Calculations on MnGeF₄ (C2/c) with HLE16 yield a net magnetic moment μ of 0.8 Bohr magnetons per atom.
With DFT-PBEsol, we obtain for Ba2PtNiSb2 (P-6m2) a DOS near EF (about ±0.2 eV) of 0.925 states/eV per atom, a spin polarisation near the Fermi level of -10.74 %, a G_Hill of 24.36 GPa, a Young's modulus (Voigt–Reuss–Hill average) of 64.50 GPa, an elastic constant C11 of 114.6 GPa and an elastic constant C12 of 74.44 GPa.
With DFT-r2SCAN, we obtain for In₃Ni₂ (P3̄m1) (-0.75% uniaxial strain along [11-20]) a DOS near EF (about ±0.2 eV) of 0.313 states/eV per atom, a strain energy per atom of 0.365 meV atom⁻¹ and an applied uniaxial stress (σ > 0 for tension) of -0.937 GPa.
Calculations on lithium iodate (LiIO₃) (P6₃) (+2% uniaxial strain along [0001]) with MACE-MPA-0 (machine-learned potential) yield a strain energy per atom of 0.810 meV atom⁻¹ and an applied uniaxial stress (σ > 0 for tension) of 0.941 GPa.
Calculations on Pd₄FeSi₂ (R3̄m) (on the lattice of FeRh4Si2) with BLYP yield a DOS near EF (about ±0.2 eV) of 0.611 states/eV per atom, a spin polarisation near the Fermi level of -45.03 % and a maximum spin magnetic moment on a single atom of 2.558 Bohr magnetons.
With vdW-DF3-opt1, we obtain for Al₅Co₂Ta (I4/mmm) (at 6 GPa) a volume of 13 Å^3/atom.
With DFT-r2SCAN, we obtain for KCsGe₂H₆ (Pm) an electron effective mass m* of 0.65 m_e.
With DFT-r2SCAN, we obtain for TaLa₂NaO₆ (P2₁/c) (-1% biaxial strain in the (001) plane) a volume of 14 Å^3/atom.
Calculations on Ni₇W (Fm3̄m) with PBEsol+SOC yield a DOS near EF (about ±0.2 eV) of 1.139 states/eV per atom, a maximum spin magnetic moment on a single atom of 0.269 Bohr magnetons and a largest single-atom μ_orb (magnitude) of 0.033 Bohr magnetons.
With DFT-HSE06, we obtain for Cu2InAlS2Se2 (P1) (at 4.5 GPa) an electron effective mass m* of 0.18 m_e.
With DFT-PBEsol, we obtain for Ga₆Co₅Mn (Immm) a DOS near EF (about ±0.4 eV) of 0.635 states/eV per atom, a spin polarisation near the Fermi level of -28.71 % and a maximum spin magnetic moment on a single atom of 1.644 Bohr magnetons.
Calculations on dimanganese boride (Mn₂B) (I4/mcm) (+3% uniaxial strain along [100]) with BEEF-vdW yield a DOS near EF (about ±0.2 eV) of 0.892 states/eV per atom, a strain energy per atom of 8.992 meV atom⁻¹ and an applied uniaxial stress (σ > 0 for tension) of 10.81 GPa.
With SevenNet-l3i5 (machine-learned potential), we obtain for NbCrCN (P4/mmm) (+2.4% biaxial strain in the (001) plane) a volume of 11 Å^3/atom.
With DFT (LDA), we obtain for AlSnMn₂ (P4/mmm) (remark: doubtful: it includes the strain energy of another functional's geometry) an E_form of 0.2 eV/atom.
With r2SCAN+rVV10, we obtain for Al₃Te₂Se₂ (C2/m) an E_form of -0.6 eV/atom.
With RS-DDH, we obtain for orthorhombic perovskite potassium niobium oxide (at 5 GPa) a calculated minimum direct band gap of 4.467 eV.
With DFT-PBEsol, we obtain for Hg2PoTe (P4/mmm) (+3% uniaxial strain along [110], other dimensions held) a lowest zone-center optical phonon frequency (negative if imaginary) of 14.91 1/cm.
Calculations on VSiC₂ (P3m1) (-0.5% uniaxial strain along [11-20]) with DFT-r2SCAN yield a volume of 11 Å^3/atom.
With DFT-r2SCAN, we obtain for VRu2HfN4 (P3m1) a calculated band-gap energy of 0.0 eV.
Calculations on MoW₂NbS₈ (Pmm2) (+2.4% shear strain between [001] and [100]) with DFT-r2SCAN yield a DOS near EF (about ±0.4 eV) of 0.265 states/eV per atom.
With r2SCAN+rVV10, we obtain for ordered Sn₀.₆₂₅Ge₀.₃₇₅O (P4mm) (P4mm order with 33% unlike pairs) an E_form of -1.3 eV/atom.
With DFT-PBEsol, we obtain for Fe₆CN₂ (P3̄1m) (remark: without LO-TO splitting) a highest Γ-point phonon frequency of 663 1/cm.
Calculations on PtMoNb₂ (P4/mmm) with LAK yield a DOS near EF (about ±0.2 eV) of 0.853 states/eV per atom and an average electron speed at the Fermi level of 4.120 10⁵ m/s.
Calculations on tritin tetraoxide (Sn₃O₄) (Pbam) with MACE-MPA-0 (machine-learned potential) yield a volume of 17 Å^3/atom.